DFT results

Task: estimate the r2SCAN result for an O atom (bonded to 1 In, 1 Ga and 1 Zn; 2.84 Å from the defect) at an O vacancy holding one H (charge -1; as H on metal; the missing O was bonded to 3 In and 1 Zn; nearest metals Zn at 1.5 Å, Zn at 1.7 Å, Zn at 1.8 Å, Zn at 2.4 Å and Zn at 3.2 Å) in am-InGaZnO4 (remark: not checked against measurements; a learned potential made the glass; metals trap two of the electrons, and in HSE06 such forms are almost never as stable as charge +1; includes a lasting rearrangement of the glass; without the cell's charged background, about 0.2 eV higher per unit of positive charge; with the core hole its sign may differ).
Answer: initial-state O 1s core-level binding energy shift relative to the O average in the defect-free film -0.47 eV and initial-state O 1s core-level binding energy shift relative to the same atom in the defect-free structure -0.09 eV

Q: What does rev-vdW-DF2 with HSE06 band edges give for lithium in an interstitial position in alpha-tin(II) oxide (Δμ_i = 0 for all elements, relative to the elemental phases) (remark: an unsure finite-size correction; a lower state may be missing; not checked against measurements)?
A: The formation energy (E_F = E_g/2) is 0.07 eV and the energetically most favorable charge state, Fermi level halfway between VBM and CBM is 1 e.